Compound; Case; Method; Remark; IR intensity per cell from the dynamic dipole normal to the surface [km/mol]
amorphous SiO2 with a surface OH density of 4.1 nm⁻²; band of the umbrella of CH3 bonded to N (2 modes per cell) at the reacting site after the step O-H* + O-Hf(NEtMe)3* → (O)2Hf(NEtMe)2* + HNEtMe (earlier: Hf(NEtMe)4 binds at O-H and loses NEtMe as HNEtMe), A_cell = 1.5 nm²; r2SCAN+rVV10; "not checked against measurements; one small patch, and a learned potential made the glass; the product may have lower forms"; 7.2
H-covered Si(110) surface; band of the bend of SiH bonded to Ge and two Si (2 modes per cell) at the reacting site after the step H* + H* → H2(g) (at two bonded surface atoms (Ge-H and Ge-H)), A_cell = 1.3 nm²; rev-vdW-DF2; "not checked against measurements; the product may have lower forms"; 1.1